Computed values

| compound | symmetry | functional | elastic constant (C11) [GPa] | elastic constant (C12) [GPa] | elastic constant (C13) [GPa] | elastic constant (C22) [GPa] | elastic constant (C23) [GPa] | elastic constant (C33) [GPa] |
|---|---|---|---|---|---|---|---|---|
| C2H8Ag2ClN5O3S2 | P-1 | r2SCAN+rVV10 | 36.1 | 15.9 | 19.0 | 23.1 | 18.9 | 40.8 |